Simulation summary

Formula & System & Method & Remark & Transition level above valence band of 4H-SiC (0/-1) [eV] \\
\hline
V_Si near the interface of SiO2 on the polar faces of 4H-SiC & 0.7 Å into the 4H-SiC from interface 1, the Si face, (0001), of 4H-SiC against SiO2 & HISS & one site in one model; a metastable level in HSE06; the defect moves or rebonds away from this site; includes a wider rearrangement of the stack; its rebonding leaves an atom further out short of a bond; a broken-symmetry spin state; the same calculation in HSE06 missed its lab check & 2.48 \\